Computed values

one bismuth atom on an unsupported, defect-free monolayer of InSe was studied in HSE06+rVV10 on r²SCAN+rVV10 geometries (remark: the same calculation in r2SCAN+rVV10 missed its lab check), where its depth of the deepest binding site below the free-atom energy (positive if bound) equals 0.33 eV and its transition-state energy for penetration relative to the free atom equals 1.10 eV. Within RPBE on rescaled r²SCAN geometries, the In-Pt pair (In on Ag's site and Pt on Ag's site) in Ag in Fm-3m (108-site supercell, 5.03 Å apart, on lattice sites 5.03 Å apart, sharing 2 host neighbours) (remark: the same calculation in r2SCAN missed its lab check on indium's pairs in Cu and Ag; may not be converged with the k-mesh) is found to have a binding energy (positive for attraction) of -0.017 eV. one Br atom on free-standing monolayer h-BN with a four-atom hole (one N and its three neighbours) whose 6 rim atoms are replaced by O was studied in r²SCAN+rVV10 (remark: barely checked against measurements; a site away from the opening is lower), where its E(host) + E(free atom) − E(host + atom) at the lowest-energy site equals 0.32 eV, its energy relative to ½ Br2 (at its deepest site) equals 0.84 eV and its energy relative to an adatom on the pristine sheet (at its deepest site) equals 0.20 eV. Hf (single atom) / free-standing pristine 1L 1H-WSe2 was studied in RPBE on r²SCAN+rVV10 geometries (remark: the same calculation in r2SCAN+rVV10 missed its lab check; a lower state that displaces an atom of the sheet isn't counted), where its depth of the deepest binding site below the free-atom energy (positive if bound) equals 1.35 eV. Within RPBE on rev-vdW-DF2 geometries, single Sr atom on unsupported 1H-phase TaS2 monolayer with one Ta atom removed (remark: the same calculation in r2SCAN+rVV10 missed its lab check) is found to have a depth of the deepest binding site below the free-atom energy (positive if bound) of 4.91 eV and an energy of the lowest-energy site referenced to the adatom on the pristine sheet of -0.80 eV. a single Sn adatom on free-standing monolayer h-BN containing a B monovacancy with its 3 edge atoms substituted by O was studied in RPBE on r²SCAN+rVV10 geometries (remark: the same calculation in r2SCAN+rVV10 missed its lab check), where its depth of the deepest binding site below the free-atom energy (positive if bound) equals 0.03 eV, its transition-state energy for penetration relative to the free atom equals 4.51 eV, its energy of the lowest-energy site referenced to the adatom on the pristine sheet equals 0.02 eV and its energy at the through-sheet saddle point with respect to an adatom on the defect-free sheet equals 4.55 eV. Within RPBE on r²SCAN+rVV10 geometries, one Ru atom on suspended single-layer 1H-MoS2 with two vertically aligned S vacancies, one per face (remark: the same calculation in r2SCAN+rVV10 missed its lab check) is found to have a depth of the deepest binding site below the free-atom energy (positive if bound) of 3.85 eV, a transition-state energy for penetration relative to the free atom of -0.98 eV, an energy of the lowest-energy site referenced to the adatom on the pristine sheet of -1.59 eV and an energy at the through-sheet saddle point with respect to an adatom on the defect-free sheet of 1.28 eV. single In atom on free-standing ML 1H-MoSe2 with a pair of nearest-neighbour vacant Se columns was studied in RPBE on r²SCAN+rVV10 geometries (remark: the same calculation in r2SCAN+rVV10 missed its lab check), where its depth of the deepest binding site below the free-atom energy (positive if bound) equals 1.88 eV, its transition-state energy for penetration relative to the free atom equals -0.79 eV, its energy of the lowest-energy site referenced to the adatom on the pristine sheet equals -1.40 eV and its energy at the through-sheet saddle point with respect to an adatom on the defect-free sheet equals -0.31 eV. Within rev-vdW-DF2, single Cs atom on unsupported 1H-phase TaS2 monolayer with one Ta atom removed (remark: the same calculation in r2SCAN+rVV10 missed its lab check) is found to have a depth of the deepest binding site below the free-atom energy (positive if bound) of 3.60 eV, a transition-state energy for penetration relative to the free atom of 1.14 eV, an energy at the most stable site relative to bulk Cs of -2.88 eV, an energy change on moving one Cs atom from the bulk to the transition state for crossing the sheet of 1.86 eV, an energy of the lowest-energy site referenced to the adatom on the pristine sheet of 0.01 eV and an energy at the through-sheet saddle point with respect to an adatom on the defect-free sheet of 4.75 eV. lone Mn atom on a substrate-free h-BN monolayer having a divacancy was studied in r²SCAN+rVV10 (remark: this method missed its lab check), where its depth of the deepest binding site below the free-atom energy (positive if bound) equals 7.04 eV, its transition-state energy for penetration relative to the free atom equals -6.99 eV, its energy at the most stable site relative to bulk Mn equals -3.59 eV, its energy change on moving one Mn atom from the bulk to the transition state for crossing the sheet equals -3.54 eV, its energy of the lowest-energy site referenced to the adatom on the pristine sheet equals -6.88 eV and its energy at the through-sheet saddle point with respect to an adatom on the defect-free sheet equals -6.83 eV. one Rh atom on free-standing monolayer 1H-MoSe2 with one Se vacancy in the upper face was studied in r²SCAN+rVV10 (remark: this method missed its lab check), where its depth of the deepest binding site below the free-atom energy (positive if bound) equals 4.82 eV, its transition-state energy for penetration relative to the free atom equals -1.53 eV, its energy at the most stable site relative to bulk Rh equals 0.96 eV, its energy change on moving one Rh atom from the bulk to the transition state for crossing the sheet equals 4.26 eV, its energy of the lowest-energy site referenced to the adatom on the pristine sheet equals -2.13 eV and its energy at the through-sheet saddle point with respect to an adatom on the defect-free sheet equals 1.17 eV. one Nb atom on a freestanding ML h-BN membrane with a single B-site vacancy (V_B) was studied in RPBE on r²SCAN+rVV10 geometries (remark: the same calculation in r2SCAN+rVV10 missed its lab check), where its depth of the deepest binding site below the free-atom energy (positive if bound) equals 10.27 eV, its transition-state energy for penetration relative to the free atom equals -8.69 eV, its energy of the lowest-energy site referenced to the adatom on the pristine sheet equals -9.81 eV and its energy at the through-sheet saddle point with respect to an adatom on the defect-free sheet equals -8.22 eV. one Co atom on a freestanding ML h-BN membrane with a single N-site vacancy (V_N) was studied in rev-vdW-DF2 on r²SCAN+rVV10 geometries (remark: the same calculation in r2SCAN+rVV10 missed its lab check), where its depth of the deepest binding site below the free-atom energy (positive if bound) equals 5.49 eV, its transition-state energy for penetration relative to the free atom equals -2.45 eV, its energy of the lowest-energy site referenced to the adatom on the pristine sheet equals -4.93 eV and its energy at the through-sheet saddle point with respect to an adatom on the defect-free sheet equals -1.89 eV. A pair of substitutional ruthenium (replacing aluminum) and interstitial nitrogen atoms in aluminium in Fm-3m, no. 225 (108-site supercell, pair separation 3.45 Å, 2 common host neighbors, N coordinated by 4 Al) was studied in RPBE on rescaled r²SCAN geometries (remark: not checked against measurements; takes r2SCAN's k-mesh correction, which is too large for this functional; may not be converged with the k-mesh), where its binding energy (positive for attraction) equals 0.020 eV. Within r²SCAN+rVV10, Bi adatom on free-standing 1H-MoS2 monolayer with a MoS_3 vacancy cut from the upper face, one Mo removed with three of its S neighbours (remark: this method missed its lab check) is found to have a depth of the deepest binding site below the free-atom energy (positive if bound) of 2.37 eV, a transition-state energy for penetration relative to the free atom of -0.70 eV, an energy at the most stable site relative to bulk Bi of 0.17 eV, an energy change on moving one Bi atom from the bulk to the transition state for crossing the sheet of 1.85 eV, an energy of the lowest-energy site referenced to the adatom on the pristine sheet of -2.05 eV and an energy at the through-sheet saddle point with respect to an adatom on the defect-free sheet of -0.37 eV. single cobalt atom on free-standing graphene with a C monovacancy under a 4% biaxial tensile strain was studied in RPBE on r²SCAN+rVV10 geometries (remark: the same calculation in r2SCAN+rVV10 missed its lab check), where its depth of the deepest binding site below the free-atom energy (positive if bound) equals 7.54 eV, its transition-state energy for penetration relative to the free atom equals -5.98 eV, its energy of the lowest-energy site referenced to the adatom on the pristine sheet equals -6.74 eV and its energy at the through-sheet saddle point with respect to an adatom on the defect-free sheet equals -5.17 eV. The Al_Cu–S_Cu defect pair in copper in Fm-3m, no. 225 (d = 5.13 Å vs 5.05 Å on the ideal lattice, 1 host neighbor in common, 108-site cell) was studied in PBEsol on rescaled r²SCAN geometries (remark: the same calculation in r2SCAN missed its lab check on indium's pairs in Cu and Ag), where its binding energy (positive for attraction) equals 0.015 eV. Within r²SCAN+rVV10, one Na atom on free-standing monolayer 1H-MoSe2 with one Mo vacancy (remark: this method missed its lab check) is found to have a depth of the deepest binding site below the free-atom energy (positive if bound) of 2.77 eV, a transition-state energy for penetration relative to the free atom of -1.69 eV, an energy at the most stable site relative to bulk Na of -1.64 eV, an energy change on moving one Na atom from the bulk to the transition state for crossing the sheet of -0.56 eV, an energy of the lowest-energy site referenced to the adatom on the pristine sheet of -1.58 eV and an energy at the through-sheet saddle point with respect to an adatom on the defect-free sheet of -0.51 eV. Within rev-vdW-DF2 on r²SCAN+rVV10 geometries, one Sn atom on free-standing graphene with a divacancy whose 4 rim atoms are replaced by N (remark: the same calculation in r2SCAN+rVV10 missed its lab check) is found to have a depth of the deepest binding site below the free-atom energy (positive if bound) of 5.22 eV, a transition-state energy for penetration relative to the free atom of -1.82 eV, an energy of the lowest-energy site referenced to the adatom on the pristine sheet of -4.75 eV and an energy at the through-sheet saddle point with respect to an adatom on the defect-free sheet of -1.35 eV. one Hf atom on free-standing graphene with a divacancy whose 4 rim atoms are replaced by O was studied in HSE06+rVV10 on r²SCAN+rVV10 geometries (remark: the same calculation in r2SCAN+rVV10 missed its lab check; a lower state that displaces an atom of the sheet isn't counted), where its depth of the deepest binding site below the free-atom energy (positive if bound) equals 5.70 eV and its energy of the lowest-energy site referenced to the adatom on the pristine sheet equals -4.08 eV. single Sr atom on freestanding pristine monolayer 1T-ZrS2 was studied in r²SCAN+rVV10 (remark: this method missed its lab check), where its depth of the deepest binding site below the free-atom energy (positive if bound) equals 4.14 eV and its energy at the most stable site relative to bulk Sr equals -2.16 eV. one Ta atom on free-standing monolayer 1T-HfSe2 with one Se vacancy in the upper face was studied in RPBE on r²SCAN+rVV10 geometries (remark: the same calculation in r2SCAN+rVV10 missed its lab check), where its depth of the deepest binding site below the free-atom energy (positive if bound) equals 4.80 eV and its energy of the lowest-energy site referenced to the adatom on the pristine sheet equals -0.41 eV. Ti adatom on free-standing 1H-MoSe2 monolayer with a MoSe_3 vacancy cut from the upper face, one Mo removed with three of its Se neighbours was studied in r²SCAN+rVV10 (remark: this method missed its lab check), where its depth of the deepest binding site below the free-atom energy (positive if bound) equals 6.61 eV, its transition-state energy for penetration relative to the free atom equals -5.69 eV, its energy at the most stable site relative to bulk Ti equals -1.73 eV, its energy change on moving one Ti atom from the bulk to the transition state for crossing the sheet equals -0.81 eV, its energy of the lowest-energy site referenced to the adatom on the pristine sheet equals -4.63 eV and its energy at the through-sheet saddle point with respect to an adatom on the defect-free sheet equals -3.71 eV. Within HSE06+rVV10 on r²SCAN+rVV10 geometries, Li adatom on free-standing 1H-WS2 monolayer with a WS_3 vacancy cut from the upper face, one W removed with three of its S neighbours (remark: the same calculation in r2SCAN+rVV10 missed its lab check) is found to have a depth of the deepest binding site below the free-atom energy (positive if bound) of 2.75 eV, a transition-state energy for penetration relative to the free atom of -2.41 eV, an energy of the lowest-energy site referenced to the adatom on the pristine sheet of -1.32 eV and an energy at the through-sheet saddle point with respect to an adatom on the defect-free sheet of -0.98 eV.